Task: estimate the MACE-MPA-0 (machine-learned potential) result for Pd₅Ag₃ (#8).
Answer: volume 16.4 Å³ per atom

Q: What does PET-MAD-S 1.6 (machine-learned potential) give for W₈Ta₂Hf (#12)?
A: The lowest optical phonon at the zone centre (negative if imaginary) is 94.62 cm⁻¹.